CaCrO₇P₂ (space group P1̄) by Boltzmann equation in the hybrid HSE06 (remark: without scattering by spins) -> ratio of the best direction's lattice thermal conductivity to the worst's at 600 K by the Boltzmann equation in HSE06 1.52, lattice thermal conductivity in its worst direction at 600 K by the Boltzmann equation in HSE06 1.67 W/(m K), mean lattice thermal conductivity in HSE06 at 600 K 2.2 W/(m K)